Calculated properties

Task: estimate the PBEsol+DMFT result for Lu2Ti2O7 (C2/m, no. 12).
Answer: largest lasting moment of a d shell in the paramagnet 0.000 μB and largest instantaneous moment of a d shell 1.195 μB

Task: estimate the PBEsol+DMFT result for LaPdSi (I4_1md, no. 109) (+0.75% uniaxial strain along [110]).
Answer: largest lasting moment of a d shell in the paramagnet 0.014 μB, largest instantaneous moment of a d shell 0.754 μB and mass enhancement of the quasiparticles 1.007

Task: estimate the PBEsol+DMFT result for CaNi3In2 (P6/mmm, no. 191).
Answer: largest lasting moment of a d shell in the paramagnet 0.067 μB, largest instantaneous moment of a d shell 0.955 μB and mass enhancement of the quasiparticles 1.329

Task: estimate the PBEsol+DMFT result for CaFe2Al3 (P4/mmm, no. 123).
Answer: largest lasting moment of a d shell in the paramagnet 1.155 μB, largest instantaneous moment of a d shell 1.981 μB and mass enhancement of the quasiparticles 2.530

Task: estimate the PBEsol+DMFT result for antiperovskite Mn4N (Pm-3m, no. 221).
Answer: largest lasting moment of a d shell in the paramagnet 3.862 μB and largest instantaneous moment of a d shell 3.954 μB

Task: estimate the PBEsol+DMFT result for NiAu3 (P4/mmm).
Answer: largest lasting moment of a d shell in the paramagnet 0.367 μB, largest instantaneous moment of a d shell 1.002 μB and mass enhancement of the quasiparticles 1.991

Q: What does PBEsol+DMFT give for Co4AgRuAl4 (P2/m, no. 10)?
A: The largest lasting moment of a d shell in the paramagnet is 0.707 μB, the largest instantaneous moment of a d shell is 1.547 μB and the mass enhancement of the quasiparticles is 2.037.

Task: estimate the PBEsol+DMFT result for Rb2FeBr4 (I4/mmm, no. 139) (remark: not the ground state).
Answer: largest lasting moment of a d shell in the paramagnet 3.866 μB and largest instantaneous moment of a d shell 3.883 μB

Task: estimate the PBEsol+DMFT result for Mn3Co4Zn (R-3m, no. 166).
Answer: largest lasting moment of a d shell in the paramagnet 3.340 μB and largest instantaneous moment of a d shell 3.546 μB

Q: What does PBEsol+DMFT give for Ti3Pb (P63/mmc)?
A: The largest lasting moment of a d shell in the paramagnet is 0.319 μB, the largest instantaneous moment of a d shell is 1.706 μB and the mass enhancement of the quasiparticles is 1.342.

Task: estimate the PBEsol+DMFT result for Sc2CoIn (Cmmm, no. 65).
Answer: largest lasting moment of a d shell in the paramagnet 0.372 μB, largest instantaneous moment of a d shell 1.474 μB and mass enhancement of the quasiparticles 1.490

Q: What does PBEsol+DMFT give for CaMnTe2O8 (C2/m, no. 12)?
A: The largest lasting moment of a d shell in the paramagnet is 2.954 μB and the largest instantaneous moment of a d shell is 3.147 μB.

Q: What does PBEsol+DMFT give for YTiInAl (P4mm, no. 99) (on the lattice of YScInAl)?
A: The largest lasting moment of a d shell in the paramagnet is 0.738 μB, the largest instantaneous moment of a d shell is 1.787 μB and the mass enhancement of the quasiparticles is 1.614.

Task: estimate the PBEsol+DMFT result for NiAsS (Pmn21).
Answer: largest lasting moment of a d shell in the paramagnet 0.142 μB, largest instantaneous moment of a d shell 1.056 μB and mass enhancement of the quasiparticles 1.268

Q: What does PBEsol+DMFT give for RuPtGeSi (Pmc21)?
A: The largest lasting moment of a d shell in the paramagnet is 0.000 μB, the largest instantaneous moment of a d shell is 1.419 μB and the mass enhancement of the quasiparticles is 1.056.

Task: estimate the PBEsol+DMFT result for ScNb2Mn3 (P4/mmm, no. 123) (at 4 GPa) (remark: doubtful: the result may owe much to the strain of another method's geometry).
Answer: largest lasting moment of a d shell in the paramagnet 1.133 μB, largest instantaneous moment of a d shell 2.307 μB and mass enhancement of the quasiparticles 1.980

Q: What does PBEsol+DMFT give for Sc2RuCo (Fm-3m)?
A: The largest lasting moment of a d shell in the paramagnet is 0.179 μB, the largest instantaneous moment of a d shell is 1.421 μB and the mass enhancement of the quasiparticles is 1.190.

Q: What does PBEsol+DMFT give for Ti3PbB (Pm-3m, no. 221)?
A: The largest lasting moment of a d shell in the paramagnet is 0.221 μB, the largest instantaneous moment of a d shell is 1.633 μB and the mass enhancement of the quasiparticles is 1.284.

Task: estimate the PBEsol+DMFT result for MoCu3 (Pmmn, no. 59).
Answer: largest lasting moment of a d shell in the paramagnet 0.566 μB, largest instantaneous moment of a d shell 1.937 μB and mass enhancement of the quasiparticles 1.343

Task: estimate the PBEsol+DMFT result for ordered Hf0.5Ti1.5P (I4mm, no. 107).
Answer: largest lasting moment of a d shell in the paramagnet 0.164 μB, largest instantaneous moment of a d shell 1.634 μB and mass enhancement of the quasiparticles 1.187

Task: estimate the PBEsol+DMFT result for Sc2MnNiAu8 (I4/mmm, no. 139).
Answer: largest lasting moment of a d shell in the paramagnet 3.823 μB and largest instantaneous moment of a d shell 3.919 μB

Task: estimate the PBEsol+DMFT result for BaNbP2O8 (C2/m) (+2.25% uniaxial strain along [100]).
Answer: largest lasting moment of a d shell in the paramagnet 0.933 μB and largest instantaneous moment of a d shell 1.489 μB

Q: What does PBEsol+DMFT give for Y3Ru2Au (P4/mmm, no. 123)?
A: The largest lasting moment of a d shell in the paramagnet is 0.074 μB, the largest instantaneous moment of a d shell is 1.452 μB and the mass enhancement of the quasiparticles is 1.088.

Q: What does PBEsol+DMFT give for HfV3Ga2N2 (P3m1, no. 156)?
A: The largest lasting moment of a d shell in the paramagnet is 0.507 μB, the largest instantaneous moment of a d shell is 1.894 μB and the mass enhancement of the quasiparticles is 1.389.